Simulation summary

Within DFT (r2SCAN), TmMn4Ge2 [R-3m] (remark: 4f moments left out) is found to have a maximum local moment m<sub>max</sub> of 3.50 Bohr magnetons, a μ<sub>0M</sub> of 0.00 T and an abs(P(E<sub>F</sub>)) of 0.0 %. AgBi<sub>3</sub>S<sub>5</sub> [P6<sub>3</sub>/mcm, #193] was studied in r²SCAN+D4, where its magnetic moment equals 0.00 μ_B/atom.